Simulation summary

Within r2SCAN meta-GGA, the Rh-Co-Ti compound Rh₃Co₄Ti (Pmm2, #25) (remark: doubtful) is found to have a near-Fermi-level density of states (DOS, window half-width ≈ 0.2 eV) of 0.975 states/eV per atom, a spin polarisation near the Fermi level of -33.94 % and a highest spin moment of any atom of 2.015 Bohr magnetons.
Within HSE06 hybrid DFT, the Zn-Sn compound Zn₇Sn (Fm3̄m, #225) is found to have a near-Fermi-level density of states (DOS, window half-width ≈ 0.2 eV) of 0.212 states/eV per atom.
the Mn-Co compound MnCo (R3̄m, #166) was studied in WC (remark: not the ground state; doubtful), where its near-Fermi-level density of states (DOS, window half-width ≈ 0.2 eV) equals 1.678 states/eV per atom and its mean Fermi velocity ⟨vF⟩ equals 3.144 10⁵ m/s.
TaHfW4 (C2/m) (on the lattice of TaNbW4) was studied in DFT (PBEsol), where its near-Fermi-level density of states (DOS, window half-width ≈ 0.2 eV) equals 0.586 states/eV per atom.